Cu$_{2}$CeSrSi$_{2}$ (P-3m1, no. 164) by DFT-HSE06 => calculated smallest direct gap 0.45 eV, calculated SOC-corrected band gap 0.00 eV
MnCr2SbO8 (Cmmm) by r2SCAN+U => calculated energy gap 0.0 eV
Sr2YPuO6 (P21/c) by r2SCAN+U => atomic volume 15 Å³/atom
Ni$_{12}$CrSi$_{3}$ (P4/mmm, no. 123) by DFT-r2SCAN => total magnetic moment per atom 0.1 μB/atom
SnZnMg$_{2}$F$_{8}$ (Cmmm, no. 65) by DFT-r2SCAN => rigidity modulus 28.7 GPa, modulus of elasticity 78.0 GPa, Poisson ratio (ν) 0.36, volumetric mass density 4.13 g cm⁻³, incompressibility K 90.8 GPa, universal anisotropy factor A$_{U}$ 4.0
Nb$_{8}$LiO$_{14}$ (Pbam, no. 55) by DFT-r2SCAN => density of states at the Fermi level 0.17 per eV per atom
Cu$_{3}$MgY$_{3}$ (Cmcm, no. 63) by DFT-r2SCAN => spectral width of the indefinite-permittivity range 0.00 eV, mean ε2 over 800–2500 nm (interband only, no Drude term) 43
Tl$_{3}$PdRh$_{2}$Y$_{2}$Gd (Amm2, no. 38) by DFT-r2SCAN => average Bader volume per Gd atom 17.8 Å^3, average Bader volume per Y atom 15.8 Å^3, average Bader volume per Rh atom 25.5 Å^3, average Bader volume per Pd atom 20.5 Å^3, average Bader volume per Tl atom 25.2 Å^3